At the LDA (VWN) level, Pb3GeSe4 (space group I4/mmm) (remark: doubtful: it includes the strain energy of another functional's geometry) shows an energy of mixing from PbSe and GeSe in the I4/mmm structure of 41.21 meV/atom.

At the r2SCAN meta-GGA level, PbGeSe2 (space group I41/amd) (remark: doubtful: it includes the strain energy of another functional's geometry) shows an energy of mixing from PbSe and GeSe in the I4/mmm structure of 53.63 meV/atom.